{"compound": "(CH3)2NNH2* → CH3N(CH2)NH2* + H* on Ir(111) precovered with 7.8 Cl/nm²", "system": "supercell area of 1.03 nm²", "method": "harmonic transition-state theory on optB88-vdW//rev-vdW-DF2", "remark": "the same calculation in rev-vdW-DF2 missed its lab check on clean surfaces' barriers; the search may have missed a lower arrangement of the layer; any barrier to entering the layer is left out; may be too fast, as any rise to the separated fragments isn't counted", "log10 of the reaction probability per collision from the gas (300 °C, if the layer doesn't block it)": -2.1}
{"compound": "InGaZnO4 (amorphous, low density, 4.75 g/cm³)", "system": "O atom (bonded to 1 In, 1 Ga and 1 Zn; 2.74 Å from the defect) at an O vacancy holding two H (charge 0; as two H on metals; the missing O was bonded to 2 In, 1 Ga and 1 Zn; nearest metals In at 2.0 Å, Ga at 2.3 Å, Zn at 2.6 Å, In at 2.6 Å and Zn at 3.5 Å)", "method": "r2SCAN", "remark": "not checked against measurements; a learned potential made the glass; includes a lasting rearrangement of the glass; with the core hole its sign may differ", "initial-state O 1s binding-energy shift (relative to its element's mean in the defect-free film) [eV]": -0.28, "initial-state O 1s binding-energy shift (relative to the same atom without the defect) [eV]": 0.14}
{"compound": "the aqueous cleavage of the Hf-N bond of HfF3-NHHf(OH)3 (a cluster model of the oxidised surface of a nitride of Hf) by OH⁻", "system": "3 further explicit waters, etchant at 1 mol/L, hydrolysis", "method": "ωB97M-V/C-PCM//B3LYP-D4", "remark": "this method missed its lab check; the metal has fewer neighbors than in many solids, so may react far more easily than its film; the metal may hold too few waters; ωB97M-V's barriers on metals are below measured ones; forms with a further bridge, which can be much lower, were left out", "Gibbs energy barrier at 25 °C (largest rise from the reactants or any minimum reached first) [kJ/mol]": 101.9, "log10 of the Eyring rate per bond in s⁻¹ (25 °C, 1 mol/L of etchant)": -5.1}
{"compound": "diamond-cubic germanium", "space_group": "Fd-3m, #227", "system": "chromium on a lattice site, at the measured lattice, charge -1, spin 3/2, about C3v symmetry, nucleus: Ge with 3 Ge at 2.42 to 2.46 Å and 1 Cr at 2.46 Å, 2.46 Å from the atom with the most spin, mean of 3 alike", "method": "HSE06", "remark": "may be spin-contaminated; sensitive to the k-mesh; the isotropic part lacks core polarization", "principal ⁷³Ge hyperfine value (smallest in size) [MHz]": 29.3, "principal ⁷³Ge hyperfine value (middle in size) [MHz]": 29.4, "principal ⁷³Ge hyperfine value (largest in size) [MHz]": 36.8}
{"compound": "the reaction SiH3CH3* → CH3* + SiH3* on Si-terminated tetragonal WSi2(112) precovered with 18.5 W per nm²", "system": "1.24 nm² cell", "method": "rev-vdW-DF2", "remark": "not checked against measurements; an adsorbed state may be short-lived; it may split as it lands; the layer is metastable", "reaction energy (each species adsorbed separately) [eV]": -0.93}
{"compound": "the reaction Ru(C6H6)(chd)(g) + Al(CH3)3(g) → RuAl(s) + 37/18 C6H6(g) + 8/3 CH4(g)", "system": "chd: 1,3-cyclohexadiene", "method": "CCSD(T) with measured sublimation enthalpies and rev-vdW-DF2's formation energy of the solid", "reaction enthalpy at 298 K [eV]": -3.52}
{"compound": "alpha-gallium nitride", "system": "vacancy on the gallium sublattice complexed with a substitutional manganese impurity at the gallium site, charge -3, spin 2, about Cs symmetry, nucleus: Ga with 4 N at 1.92 to 1.96 Å, 3.24 Å from the atom with the most spin, mean of 2 alike", "method": "DD-PBE0 on HSE06 geometries", "remark": "may be spin-contaminated", "quadrupole coupling eQVzz/h of ⁶⁹Ga [MHz]": -10.4, "net spin on the atom (in its Voronoi cell) [electrons]": 0.008}
{"compound": "bare Co(0001)", "system": "band of the Co-S stretch of S bonded to C and three Co (mixed with the skeletal bend at S bonded to C and three Co; skeletal bend at Co bonded to 9 Co and S; the higher in wavenumber of 2 such; one mode per cell) at the reacting site after the step EtSH → SEt* + H* (EtSH dissociates at a bond to H), 0.8 nm² cell", "method": "rev-vdW-DF2", "remark": "such values missed their lab check in r2SCAN+rVV10; the product may have lower forms", "harmonic wavenumber [cm-1]": 374}
{"compound": "clean Mo(110)", "system": "band of the Mo-N stretch of N bonded to two C and two Mo (mixed with the skeletal bend at N bonded to two C and two Mo; one mode per cell) at the reacting site after the step NMe2* → MeN=CH2* + H* (earlier: NMe2 is adsorbed alone), 1.1 nm² surface cell", "method": "r²SCAN+rVV10", "remark": "such values missed their lab check in r2SCAN+rVV10; the product may have lower forms", "harmonic wavenumber [cm-1]": 435, "harmonic wavenumber with D in place of H [cm-1]": 403}
{"compound": "gaseous ScCl3(PMe3)", "system": "name: trichloro(trimethylphosphine)scandium", "method": "ωB97M-V without VV10//ωB97X-D3(BJ)", "dipole moment [D]": 5.76}
{"compound": "a-HfO2 with F coverage of 6.7 nm⁻²", "system": "P atom (bonded to 3 H, and to Hf of the surface) of intact adsorbed PH3, adsorbate coverage of 0.84 per nm²", "method": "HSE06 ΔSCF on r²SCAN+rVV10 geometries", "remark": "not checked against measurements; one small patch, and a learned potential made the glass; the surface is metastable, as it has a lower form; a bond of the surface opens", "core-level P 2p3/2 binding-energy shift (relative to P bonded to 3 H in gaseous PH3) [eV]": 0.30}
{"compound": "gaseous Mo(NCMe)", "system": "name: (acetonitrile)molybdenum", "method": "binary-encounter-Bethe (BEB) theory on G0W0 levels//ωB97X-D3(BJ)", "remark": "not checked against measurements", "electron-impact ionization rate coefficient (Maxwellian electrons, kT = 2 eV) [m³/s]": 1.5e-15, "electron-impact ionization rate coefficient (Maxwellian electrons, kT = 3 eV) [m³/s]": 7.7e-15, "electron-impact ionization rate coefficient (Maxwellian electrons, kT = 5 eV) [m³/s]": 3.4e-14, "electron-impact ionization rate coefficient (Maxwellian electrons, kT = 10 eV) [m³/s]": 1.3e-13}
{"compound": "11.6 HBr nm⁻² on initially bare hexagonal La2O3(0001)", "system": "1.20 nm² supercell", "method": "r²SCAN+rVV10", "remark": "a rebuilt layer, which a real surface needn't reach", "mean Bader charge before the modification (lifted surface O bonded to 1 H of the added atoms) [e]": -1.40, "mean Bader charge after the modification (lifted surface O bonded to 1 H of the added atoms) [e]": -1.31, "mean length of the intact back bonds to La before the modification (lifted surface O bonded to 1 H of the added atoms) [Å]": 2.498, "mean length of the intact back bonds to La after the modification (lifted surface O bonded to 1 H of the added atoms) [Å]": 2.531}
{"compound": "clean Ni(111)", "system": "reaction N2H4 → NHNH2* + H* (dissociative adsorption), 0.83 nm² supercell", "method": "transition-state theory on RPBE//r²SCAN+rVV10", "remark": "r2SCAN+rVV10 missed its lab check on barriers", "log10 of the rate of crossing the barrier in s⁻¹ (from the gas at 1 Torr, per free site, 300 °C)": -4.9, "log10 of the rate of crossing the barrier in s⁻¹ (from the gas at 1 Torr, per free site, 400 °C)": -4.0, "log10 of the rate constant of crossing the barrier in s⁻¹ (from the adsorbed state, 100 °C)": 0.0, "log10 of the rate constant of crossing the barrier in s⁻¹ (from the adsorbed state, 200 °C)": 2.8, "log10 of the rate constant of crossing the barrier in s⁻¹ (from the adsorbed state, 300 °C)": 4.5, "log10 of the rate constant of crossing the barrier in s⁻¹ (from the adsorbed state, 400 °C)": 5.8}
{"compound": "c-boron nitride", "system": "diffusion of interstitial sulfur, path: the lowest for long-range travel, charge +2", "method": "PBEsol", "remark": "a change of spin could lower the barrier; a rival form or path lies close; not checked against measurements", "lowest principal value of the saddle's elastic dipole less the ground state's orientation average (positive if it expands the crystal) [eV]": -15.7, "middle principal value of the saddle's elastic dipole less the ground state's orientation average (positive if it expands the crystal) [eV]": 4.9, "highest principal value of the saddle's elastic dipole less the ground state's orientation average (positive if it expands the crystal) [eV]": 6.0}
{"compound": "substitutional Pt on the Ta site 0.9 Å below the N-terminated ε-TaN(10-11) surface", "method": "rev-vdW-DF2", "remark": "this method missed its lab check on pure metals; a host atom moved far off its site", "substitution energy (Pt taken from solid Pt, Ta returned to solid Ta) [eV]": 2.19, "segregation energy (from the like site 3.3 Å deep, negative if this site is favored) [eV]": -1.70}